- CoNi3Ge8 in Pm-3m, (111) surface: RPBE RPBE adsorption energy of H 0.27 eV
- RuSm3 in No. 62, (010) facet: RPBE RPBE adsorption energy of H -0.80 eV, RPBE adsorption energy of N -1.77 eV, ΔE_H* − ΔE_N* (RPBE) 0.964 eV
- Ta2NbC2 in C2/c, (10-1) surface: RPBE RPBE adsorption energy of H -0.926 eV
- Al2Pt5Pd5 in No. 12: RPBE RPBE adsorption energy of H -0.458 eV, RPBE Ead(CO) -1.57 eV, RPBE adsorption energy difference ΔE_H − ΔE_CO 1.11 eV